Formula; Symmetry; Case; Functional; Median free path of the heat carriers [nm]; Median heat-carrier speed [km s⁻¹]; Median relaxation time τ of the heat carriers [ps]
Mg₂P₂Se₆; C2/m, No. 12; T = 300 K; r2SCAN+rVV10; 63; 2.5; 22
Ni₂Mn₃O₈; C2/m, No. 12; T = 300 K; r2SCAN+U; 120; 4.0; 25
AlMoO₃; P2₁/m, No. 11; T = 600 K; r2SCAN+U; 43; 3.6; 11
Ba2Se3S; P1; at 300 K; r2SCAN+rVV10; 18; 1.7; 9.4
Ba₃CoRu₂O₉; Cmcm, No. 63; T = 600 K; r2SCAN+U; 10; 2.6; 3.6
TiSnS3; Pnma; at 300 K; r2SCAN+rVV10; 13; 1.9; 6.1
Ba2LaInS5; Cmc21; at 300 K; r2SCAN+rVV10; 8.9; 1.7; 5.9
VO2; Pnma; at 300 K; r2SCAN+U; 21; 3.2; 6.2
NaGaO2; Pna21; at 600 K; DFT (r2SCAN); 22; 2.9; 6.7
K3Fe2Se4; Pnma; at 300 K; r2SCAN+rVV10; 13; 1.7; 6.3
Bi2Ge3Se6; R3m; at 300 K; r2SCAN+rVV10; 6.8; 1.3; 5.8
SrYAgSe₂S; Cmcm, No. 63; T = 600 K; DFT (r2SCAN); 6.7; 2.0; 3.3